First-principles data

crystal & symmetry & case & method & remark & result \\
\hline
the reaction IrH(PF3)4(g) + 9/2 O3(g) → Ir(s) + 4 POF3(g) + 9/2 O2(g) + 1/2 H2O(g) & - & - & rev-vdW-DF2 & this method missed its lab check, putting depositions too far uphill & electronic reaction energy ΔE_r -16.20 eV; Gibbs reaction energy at 200 °C, all gases at 1 bar each -18.39 eV; Gibbs reaction energy at 300 °C, all gases at 1 bar each -18.86 eV; Gibbs reaction energy at 400 °C, all gases at 1 bar each -19.31 eV \\
W at the Mo(110)/β-Si3N4(0001) coincidence interface & - & solute coverage 1 atom per 1.05 nm², 15:2 coincidence cell, 19.5° rotation, Si3N4 strained 3.6% and 1.5% & GGA-PBEsol & the same calculation in r2SCAN missed its lab check; an idealized interface, with no sites tried inside the Si3N4; includes a transfer of charge that parted faces wouldn't have & solute-induced change in the work of separation per solute atom in the Rice-Wang model, solute on the Si3N4 side after fracture (negative = embrittling) 1.77 eV \\
β-Si3N4 & P6_3/m & iridium-for-silicon substitution (IrSi), total spin moment of 1 μB in the 0 charge state and 2 μB in the -1 charge state & HISS & the spin is unsure; such values missed their lab check & energy released on relaxing charge state 0 from the equilibrium geometry of charge state -1 to its own 0.81 eV; Huang–Rhys factor on the q = 0 potential energy surface, starting from the q = -1 structure 13; energy of the effective phonon mode at charge 0, 1D configuration coordinate for the 0/-1 transition 51 meV; energy released on relaxing charge state -1 from the equilibrium geometry of charge state 0 to its own 0.80 eV; Huang–Rhys factor on the q = -1 potential energy surface, starting from the q = 0 structure 14; energy of the effective phonon mode at charge -1, 1D configuration coordinate for the 0/-1 transition 50 meV \\
rutile TiO2 supercell (8 formula units) with 1 Er substituting for Ti and 1 F for O & - & minimum-energy configuration among those examined, no residual stress, sp. gr. Cm, rutile parent-cell axes (a ≤ b) & GGA-PBEsol & the same calculation in PBEsol on the r2SCAN+rVV10 structure missed its lab check & high-frequency dielectric constant along a 6.10; ε_∞ (E ∥ b) 6.10; ε_∞ along c 6.97 \\
aqueous cleavage of the Si-H bond of Si(SiH3)3-H (a cluster model of silicon) by HF with H3O⁺ & - & 3 additional explicit water molecules, 1 M preassociated etchant, direct pathway without adduct formation & LC-ωPBE-D3(BJ)/SMD//B3LYP-D4 & this method missed its lab check; the change with temperature is unreliable & common logarithm of the transition-state theory (TST) rate per bond per second with 1 molar pre-associated etchant at 80 °C -6.0 \\
amorphous InGaZnO4 & - & O atom (bonded to 1 In, 1 Ga and 1 Zn; 3.43 Å from the defect) at an O vacancy (charge 0; the missing O was bonded to 2 In and 1 Ga; nearest metals In at 1.9 Å, In at 1.9 Å, Ga at 3.0 Å, In at 3.1 Å and Ga at 3.5 Å) & r²SCAN & not checked against measurements; a learned potential made the glass; with the core hole its sign may differ & initial-state O 1s core-level binding energy shift relative to the O average in the defect-free film 0.06 eV; initial-state ΔBE(O 1s) vs. the same atom without the defect 0.00 eV \\
gaseous trichloro(methyl)silane (SiMeCl3) & - & Si atom (bonded to C and 3 Cl), isolated-molecule calculation & r2SCAN+rVV10 & - & r(Si-C) 1.84 angstrom; r(Si-Cl) 2.04 angstrom \\
gaseous CoCl2(PMe3)⁻ & - & triplet, anion of: dichloro(trimethylphosphine)cobalt & ωB97X-D3(BJ) & - & q_Hirshfeld(Co) -0.07 e; least positive chlorine partial atomic charge (Hirshfeld) -0.49 e; maximum Hirshfeld atomic charge q_max(Cl) -0.47 e; Hirshfeld charge on the trimethylphosphine ligand 0.03 e; Hirshfeld spin population on the Co atom 1.90; Hirshfeld spin density on each chlorine atom 0.05 \\
bare W(110) & - & tetrakis(ethylmethylamido)hafnium adsorbed on a full inhibitor layer of (dimethylamino)trimethylsilane (bound by SiMe3(NMe2) → SiC5H14N* + ½ H2; 2.0 per nm²), less one molecule per cell,, 1.48 nm² cell & optB88-vdW//r2SCAN+rVV10 & not checked against measurements & molecular adsorption energy (negative if bound) -1.88 eV \\
cluster of 2 Bi atoms on Si(111) terminated by a single H on each top Si atom & - & lowest-energy geometry found, no chemical reaction with the support & rev-vdW-DF2 & the same calculation in r2SCAN+rVV10 missed its lab check & mean adsorption energy per atom relative to free atoms (positive = exothermic) 1.61 eV \\
gas-phase dissociative ionization e⁻ + GaMe3(OMe2) → GaMe2(OMe2)⁺ + CH3 + 2 e⁻ & - & - & B2GP-PLYP-D3(BJ)//ωB97X-D3(BJ) & not checked against measurements & reaction threshold energy from thermochemistry at 0 K 8.09 eV \\
a free-standing (112) film of 8 cation layers cut from tetragonal (P42/nmc) HfO2 & - & indexed on a 3.6 × 3.6 × 5.2 Å cell, with 3 HF taken up on each face per 36 Å² cell & r2SCAN+rVV10 & not checked against measurements; it may have no barrier to the lower form; only metastable & surface energy γ (mean of both faces, relative to the crystal and free HF at 0 K) -0.94 J m-2; E_rel w.r.t. monoclinic P21/c bulk and HF(g) at 0 K -139.6 meV per cation; mean HF uptake energy per molecule, relative to the adsorbate-free film (negative if downhill) -2.292 eV; energy relative to the most stable structure found for this film 88 meV per cation \\
wet-chemical oxidation of the Si-C bond in a SiOCH low-k dielectric (Si(OH)3-CH3 cluster) by aqueous H2O2 & - & 3 more waters included explicitly, 1 mol dm⁻³ etchant, oxidation proceeds stepwise & r2SCAN-D4/SMD//B3LYP-D4 & this method missed its lab check; in ωB97M-V/SMD it lies below a neighboring minimum, so is no barrier from that side & Gibbs activation energy ΔG‡ of TS1 measured from the separate reactants (2 H transfers with formation of the Si-O bond, 25 °C) 80.5 kJ/mol \\
initially clean rutile TiO2(110) with 7.8 O atoms per nm² each replaced by 2 F atoms & - & removal of one surface atom as TiF4(g), surface unit cell of 1.15 nm² & HSE06//r2SCAN+rVV10 & not checked against measurements; a rebuilt layer, which a real surface needn't reach; an upper bound; sensitive to the slab's thickness & minimum removal energy over the sites sampled, any ligands coming from the surface 2.81 eV \\
clean (10-10) surface of wurtzite ZnO & - & surface O atom (bonded to 3 Zn; level with the surface's top heavy atom; one of 8 alike) & PBEsol ΔSCF on r2SCAN+rVV10 geometries & - & E_B(O 1s) (E_vac = 0, calibrated to one experimental line) 534.94 eV; oxygen 1s core-electron binding energy shift (ΔCEBE) from the same level in the substrate -0.68 eV \\
fluorosilicate glass (SiOF) with 7% F (modelled as Si36F8O68) & - & one H2 molecule, at one cell's bottleneck, in a ring of 7 Si and 7 O atoms, centred 2.06 Å from the nearest atom of the undisturbed glass, closest contact H to O 2.37 Å & rev-vdW-DF2 on r2SCAN+rVV10 geometries & not checked against measurements; the glass is a bond-switching model & E_TS − E_gas for permeation (TS: highest point of the easiest path through the glass, gas: free-gas reference state) 0.26 eV; energy barrier for diffusion along the easiest path through the glass (highest point minus lowest-energy site) 0.39 eV \\
SiO2 & P3121 & α-quartz structure, in tension along [2-1-13], other stresses relaxed & r²SCAN & the indices depend on the axes' setting, which may be turned 180° about c from the usual one & d(Si–O) of the most stretched bond at tensile strain ε = 0% 1.617 angstrom; d(Si–O) of the most stretched bond at tensile strain ε = 1% 1.618 angstrom; d(Si–O) of the most stretched bond at tensile strain ε = 2.5% 1.620 angstrom; d(Si–O) of the most stretched bond at tensile strain ε = 5% 1.623 angstrom; d(Si–O) of the most stretched bond at tensile strain ε = 6.2% 1.625 angstrom; d(Si–O) of the most stretched bond at tensile strain ε = 6.6% 1.625 angstrom \\
co-substituted orthorhombic Hf0.5Zr0.5O2 (space group Pbcn, No. 60) with 6.25% Nb occupancy of the cation sites and 3.12% N occupancy of the anion sites & - & zero external stress, random alloy modelled by one Hf15Zr15Nb2O62N2 SQS & r2SCAN+rVV10 & - & Nb effective coordination number 5.1; mean interatomic distance from Nb to its bonded neighbors 1.985 angstrom; Hf effective coordination number 5.8; mean interatomic distance from Hf to its bonded neighbors 2.083 angstrom; Zr effective coordination number 5.8; mean interatomic distance from Zr to its bonded neighbors 2.096 angstrom \\
initially bare amorphous Al2O3, after adsorbing 0.9 HCl per nm² & - & 1.11 nm² cell & r2SCAN+rVV10 & a rebuilt layer, which a real surface needn't reach; one patch of a glass that a learned potential made & initial mean Bader charge of surface O later bonded to 1 added H -1.68 e; post-modification mean Bader charge of surface O bound to 1 added H -1.48 e; average backbond length to Al before the modification for surface O bound to 1 of the added H (intact backbonds only) 1.719 angstrom; mean bond distance from surface O carrying 1 added H to its back-bonded Al neighbours, intact bonds, after modification 1.856 angstrom \\
Mo & Im-3m & Cl trapped at a vacancy, Cl next to 9 Mo & r²SCAN & - & d_min(Cl-Mo) 2.47 angstrom; Cl offset from the closest perfect-lattice Mo position (a vacancy) 0.54 angstrom \\
surface reaction OCHNCHO_ads → OCHNCO_ads + H_ads on single-crystal Cu(111) & - & - & harmonic transition-state theory on rev-vdW-DF2 & this method missed its lab check on barriers & log₁₀ of the forward rate constant k_f (s⁻¹) at 200 °C -0.2; log₁₀ of the forward rate constant k_f (s⁻¹) at 300 °C 2.2; log₁₀ of the forward rate constant k_f (s⁻¹) at 400 °C 3.9; log10 of the reverse rate constant in s⁻¹ at 300 °C, per site at unit coverages 8.8 \\
gaseous NiCl2(OH2) & - & name: aquadichloronickel & ωB97M-V//ωB97X-D3(BJ) & - & anion ΔE_relax (neutral geometry → loosely bound fragments) -0.45 eV \\
O vacancy with added 2 F near the interface of SiO2 on the polar faces of GaN & - & amorphous SiO2 on GaN(0001) (Ga face), interface no. 1, 0.7 Å from the interface into the SiO2 & r²SCAN & one site in one model; not checked against measurements & binding energy (positive if bound) relative to 2 separate atoms of interstitial F 4.2 Å into the amorphous SiO2 (Fermi level at the VBM of GaN) 4.24 eV; binding energy (positive if bound) relative to 2 separate atoms of interstitial F 4.2 Å into the amorphous SiO2 (Fermi level at mid-gap of GaN) 5.27 eV; binding energy (positive if bound) relative to 2 separate atoms of interstitial F 4.2 Å into the amorphous SiO2 (Fermi level at the CBM of GaN) 2.91 eV \\
otherwise hydrogen-covered (0001) face of 4H-SiC with bilayer steps & - & reaction SiH3* + H* → SiH2* + H2(g) (elimination from an adsorbed fragment; the group's H leaves with the other site's H, and its Si atom bonds to that site) at two neighbouring atoms of a step's edge (C-SiH3 and C-H), surface cell area 2.62 nm² & HSE06-D3(BJ)//r2SCAN+rVV10 & not checked against measurements & reaction energy ΔE_r to the isolated products 2.47 eV; pre-desorption reaction energy (to adsorbed products) 2.40 eV; E_des of the gaseous product 0.07 eV \\
HfSiO4/Si(001) interface with a nearby oxygen vacancy & - & 0.4 Å into the amorphous HfSiO4 from interface 1, the upper (001) face of Si against HfSiO4, at a site bonded to 1 Hf + 1 Si, Fermi level at the VBM of Si, against O2 molecules & HISS & one site in one model; a lower structure may be missing; not checked against measurements & formation energy of the defect with charge q = +2 4.90 eV \\
aqueous cleavage of the Si-O bond of Si(OSi(OH)3)(OH)2-OSi(OH)3 (a cluster model of SiO2) by HF with H3O⁺ & - & reactants plus 3 explicit H2O, preformed etchant complex conc. 1 M, associative mechanism & ωB97M-V/SMD//B3LYP-D4 & this method missed its lab check & Gibbs energy change ΔG for forming the prereaction complex from the separated reactants at 25 °C 15.4 kJ/mol; activation free energy ΔG‡ from the isolated reactants to TS1 at 25 °C (H transfer with formation of the Si-F bond) 54.4 kJ/mol; Gibbs energy change from the separated reactants to the first intermediate (adduct) at 25 °C 20.1 kJ/mol; ΔG(separated reactants → adduct Int2) at 25 °C 45.8 kJ/mol; relative free energy ΔG of the adduct INT3 at 25 °C with the separated reactants as reference 34.1 kJ/mol; G(TS4) − G(separated reactants) for Si-O cleavage at 25 °C 34.5 kJ/mol \\
hexagonal Mg3Pd & P6_3/mmc & r2SCAN lattice parameters and atomic positions & LAK + Boltzmann transport with a constant mean free path & the same calculation in r2SCAN missed its lab check; a component's sign depends on the scattering that is assumed & ordinary R_H at 295 K (H ∥ a, low-field limit, negative if electron-like) -0.085 ×10⁻¹⁰ m³/C; normal Hall coefficient at 295 K in a weak magnetic field parallel to c (negative for n-type conduction) 0.580 ×10⁻¹⁰ m³/C; direction-averaged initial slope dρ_H/dB of the ordinary Hall resistivity at 295 K (negative if electron-like) 0.137 ×10⁻¹⁰ m³/C \\
GaEt3 adsorbed on AlN(0001), with NH2 on three in four of the top Al atoms and NH3 on the rest & - & coverage 1.00 per nm², intact & r2SCAN+rVV10 & the slab has an unscreened polarization field & adsorption-induced deformation energy of the surface 0.22 eV; deformation energy of the adsorbate 0.40 eV; interaction energy between the deformed adsorbate and the deformed surface -1.52 eV; change in nonlocal dispersion energy on adsorption -0.55 eV \\
MoCl5/C54-TiSi2(001) adsorption system with a bare substrate & - & adsorbed without dissociation, 0.64/nm² & rev-vdW-DF2 & the thin slab distorts; the surface is metastable, as it has a lower form; at best metastable, as a reacted form is lower in r2SCAN+rVV10 & shortest Cl(adsorbate)-Ti(surface) bond length 2.34 angstrom \\
the gas-phase reaction [SiMe2]2 → 2 SiMe2 & - & - & ωB97M(2)//PBE0-D3(BJ) & not checked against measurements & Δ_dissH(298 K) 213.8 kJ/mol \\
an O vacancy with added 2 H near the interface of amorphous SiO2 on amorphous InGaZnO4 & - & 5.6 Å into the amorphous SiO2 from interface 1 & HISS & one site in one model; shallow levels aren't counted; the passivant doesn't stay bonded at the defect; includes a wider rearrangement of the stack & stable charge state at the a-InGaZnO4 VBM 4 e; equilibrium defect charge in the n-type limit, E_F = E_C of amorphous InGaZnO4 2 e \\
wurtzite-structure GaN containing 8.33 at.% zinc and 8.33 at.% silicon relative to total cations & - & (0001) epitaxial film, -2% biaxial strain, alloy modeled by one Ga40Zn4Si4N48 SQS & HSE06 on r2SCAN+rVV10 geometries & this method missed its lab check & calculated bandgap (counting any defect levels) 2.98 eV \\